compound & space group & system & functional & remark & theoretical band gap E$_{g}$ [eV] & measured \\
\hline
Ga$_{2}$YLaO$_{6}$ & P4/mmm, #123 & at 9 GPa & HSE06@PBE & doubtful: the pseudopotential, basis or grid may have caused an error & 4.87 & - \\
Ag$_{2}$Rb$_{2}$SiGeO$_{6}$ & C2, #5 & - & HSE06 hybrid DFT & - & 2.82 & - \\
ordered ZnS$_{0.5}$Te$_{0.5}$ & P$\bar{4}$m2, #115 & - & DFT (PBEsol) & - & 0.91 & ZnS0.5Te0.5 (alloy): band gap 2.36 eV \\
IrRu$_{6}$ & P$\bar{3}$m1, #164 & at 6 GPa & DFT (PBE) & - & 0.00 & - \\
Ni$_{2}$Sr$_{3}$O$_{5}$ & Immm, #71 & -1.2% biaxial strain in the (100) plane & vdW-DF2 & - & 0.00 & - \\
PbSnS$_{2}$ & R$\bar{3}$m, #166 & - & HSEsol & doubtful: the step to a band edge, which was taken from another method's bands, may not hold here & 0.00 & PbSnS2 (Pnma): optical gap 1.05 eV \\
Bi$_{2}$Ba & P6/mmm, #191 & - & LAK & - & 0.00 & - \\
rutile VO$_{2}$ & - & -2% uniaxial strain along [001] & PW91 & - & 0.00 & unstrained VO2 (monoclinic M): band gap 0.7 eV (approximate, insulating low-temperature phase) \\